{"formula": "MgAg2MnO4", "sg": "P2/m", "case": "neutral Ag vacancy (site 1 of 2), 32-atom cell", "xc": "SCAN0", "theoretical highest occupied to lowest unoccupied eigenvalue gap [eV]": 0.000, "net spin magnetisation per cell [Bohr magnetons]": 11, "largest atomic spin magnetic moment [Bohr magnetons]": 3.010}
{"formula": "Sc7AlN8", "sg": "Pmmm", "case": "neutral Al-on-Sc antisite (site 4 of 4), 32-atom cell", "xc": "PBEsol", "theoretical highest occupied to lowest unoccupied eigenvalue gap [eV]": 0.138}
{"formula": "monoclinic Sb2STe2", "sg": "Cm", "case": "Br_S center (3-fold site), substitution level 1/6", "xc": "LDA", "theoretical highest occupied to lowest unoccupied eigenvalue gap [eV]": 0.000}
{"formula": "monoclinic Ga6P3As2Sb", "sg": "Pm", "case": "V_Ga⁰ center (site 3 of 6), 24-site supercell", "xc": "PBEsol", "theoretical highest occupied to lowest unoccupied eigenvalue gap [eV]": 0.000}